First-principles data

formula  case  method  remark  electric quadrupole coupling constant C_Q of the O-17 nucleus [MHz]
amorphous InGaZnO4  O atom (bonded to 2 In, 1 Ga and 1 Zn; 3.47 Å from the defect) at an O vacancy (charge +2; the missing O was bonded to 1 In and 3 Zn; nearest metals Zn at 2.0 Å, Zn at 2.1 Å, In at 2.3 Å, Zn at 2.6 Å and In at 3.2 Å)  LAK on r²SCAN geometries  such values missed their lab check; a learned potential made the glass  -1.50